First-principles data

Ni$_3$Pt$_2$CoFe$_2$ in Pmmm; revTPSS; calculated band gap: 0.0 eV
CuMnGaS3 in P1, spins parallel; TPSSh; calculated band gap: 1.3 eV